OFR2 predicts that orthorhombic Fe1 Ge2 Nb1 (space group Pmmn, no. 59) (spins parallel) has a theoretical VBM–CBM gap of 0.00 eV.
hybrid DFT (HSE06) gives trigonal Hg2 Mg1 Te6 Zn3 (space group P3m1, no. 156) (-1.2% biaxial strain in the (10-10) plane) a theoretical VBM–CBM gap of 1.15 eV.
DFT-PBEsol gives monoclinic Al4 Cu1 Ir1 Ni4 (space group Cm, no. 8) (+3% biaxial strain in the (100) plane) a theoretical VBM–CBM gap of 0.00 eV.
rev-vdW-DF2 gives Ta2In2O2BrCl7 (space group P1) a theoretical VBM–CBM gap of 1.37 eV.
hybrid DFT (HSE06) gives trigonal S1 Ta1 Te3 Ti1 (space group P3m1, no. 156) a theoretical VBM–CBM gap of 0.00 eV.
DFT-PBEsol gives MgCd3S3Se (space group Pmmm) (-0.75% biaxial strain in the (100) plane) a theoretical VBM–CBM gap of 0.00 eV.
PBEsol+DMFT gives C14H16Cu2N8S4 (space group P-1) (at 0.5 GPa) a theoretical VBM–CBM gap of 0.00 eV.
hybrid DFT (HSE06) gives rhombohedral Al3 Ga1 Ti2 (space group R3̄m, no. 166) (on the lattice of Hf2GaAl3) a theoretical VBM–CBM gap of 0.00 eV.